Zr2Ta3Fe (R-3m) / DFT-r2SCAN / bare plasma frequency ωpl: 2.79 eV / root mean square (RMS) electron velocity on the Fermi surface: 2.75 ×10⁵ m/s / interconnect figure of merit ρλ: 19.1 ×10⁻¹⁶ Ω m² / lowest free-carrier plasma energy: 2.33 eV / maximum Drude plasma frequency: 3.00 eV / product of resistivity and electron mean free path along the most favourable axis: 17.1 ×10⁻¹⁶ Ω m²
Ta5NbRu6 (Immm) / DFT-r2SCAN / average atomic basin volume of tantalum from Bader analysis: 13.3 Å3 / average atomic basin volume of niobium from Bader analysis: 14.1 Å3 / average atomic basin volume of ruthenium from Bader analysis: 18.0 Å3
monoclinic C1 La2 P2 Ru2 (#12) / DFT-r2SCAN / average atomic basin volume of lanthanum from Bader analysis: 21.1 Å3 / average atomic basin volume of ruthenium from Bader analysis: 16.9 Å3 / average atomic basin volume of carbon from Bader analysis: 12.4 Å3 / average atomic basin volume of phosphorus from Bader analysis: 20.3 Å3
rhombohedral Np1 Rb4 S8 Sm3 (#166) / r2SCAN+rVV10 / me* in the ab plane: 0.50 m₀ / electron effective mass along c: 0.74 m₀
triclinic Np3 O12 Rb2 Ru1 (#2) / r2SCAN+U / mean Bader effective charge QB of Rb: 0.93 e / mean Bader effective charge QB of Np: 2.85 e / mean Bader effective charge QB of Ru: 2.02 e / mean Bader effective charge QB of O: -1.04 e
monoclinic Ba1 In2 Sn1 (#11) / DFT-r2SCAN / average atomic basin volume of barium from Bader analysis: 31.1 Å3 / average atomic basin volume of indium from Bader analysis: 33.1 Å3 / average atomic basin volume of tin from Bader analysis: 35.1 Å3
orthorhombic Ga3 La2 Si1 (#25) / DFT-r2SCAN / bare intraband plasma frequency ħω_p: 3.50 eV / minimum unscreened plasma energy over polarizations: 3.09 eV / ħω of the lowest plasmon: 13.55 eV / −ε′/ε″ (633 nm): 0.15 / solar absorptivity of the opaque material: 49 % / VLT (10 nm film): 31 %
orthorhombic Ru6 Sb1 Ta5 (#71) / DFT-r2SCAN / Sb 5p orbital occupancy per atom: 3.3 / mean energy of the filled antimony 5p states measured from the Fermi level: -5.25 eV